Computed values

| formula | symmetry | system | method | lowest zone-center optical phonon frequency (negative if imaginary) [cm⁻¹] |
|---|---|---|---|---|
| LaLi$_2$In | No. 225 | pressure: 0.5 GPa | PBE | 96.03 |